## atomistic model 3 of SiO2 on the basal planes of 4H-SiC, Si atom (bonded to 3 O at 1.66 to 1.76 Å and 2 C at 2.02 to 2.12 Å; bonded to the added C; 1.2 Å into the amorphous SiO2 from the interface at the C face (000-1) of 4H-SiC) at interstitial C (charge 0; 0.4 Å into the amorphous SiO2 from the interface at the C face (000-1) of 4H-SiC) in a stack
HSE06 ΔSCF results
remark: atoms' shifts narrowly missed their lab check; one small model of the interface; a lower structure may be missing; the frozen core made Si's shifts 12% too large in test molecules; not converged with the cell's size
Si 2p BE shift vs. the same atom without the defect: -0.14 eV

## beta-Si3N4 (space group P63/m), vacancy of Si next to interstitial H, charge -3, atom: Si with 4 N at 1.62 to 1.79 Å, 2.9 Å from the defect
PBEsol ΔSCF on r2SCAN geometries results
remark: such values missed their lab check; the frozen core may make Si's shifts 10 to 20% too large
change in silicon 2p binding energy from its perfect-crystal value: -2.28 eV

## SiO2 on Si(001) (model 4), Si atom (bonded to 2 O at 1.62 to 1.65 Å and 2 Si at 2.34 to 2.38 Å; 2.3 Å into the Si from the interface) in a stack
HSE06 ΔSCF results
remark: atoms' shifts narrowly missed their lab check; one small model of the interface; the frozen core made Si's shifts 12% too large in test molecules
Si 2p CLS vs. mean BE inside the Si: 1.69 eV

## Si-I, defect pair of a substitutional sulfur dopant and a substitutional tin dopant (S_Si–Sn_Si), charge 0, atom: Si with 3 Si at 2.33 to 2.34 Å and 1 S at 2.43 Å, 2.4 Å from the defect
PBEsol ΔSCF on r2SCAN geometries results
remark: such values missed their lab check; one k-point can split like atoms by about 0.3 eV; the frozen core may make Si's shifts 10 to 20% too large; less sure, as charge may have moved towards the hole
change in silicon 2p binding energy from its perfect-crystal value: 0.11 eV